Simulation summary

Formula	Symmetry	Case	Method	Vibrational energy ħω of Br in the fixed host (lowest of three modes) [meV]	Vibrational energy ħω of Br in the fixed host (middle of three modes) [meV]	Vibrational energy ħω of Br in the fixed host (highest of three modes) [meV]
IrSi	Pnma	interstitial Br, most stable site, Br takes a site of Si and pushes that atom out, Br next to 6 Ir and 3 Si, host Si displaced off the lattice sites	r2SCAN	20	21	24
TiSi	Pnma	Br trapped at a vacancy of Ti, Br next to 4 Si and 4 Ti, host Si displaced off the lattice sites	r2SCAN	21	21	25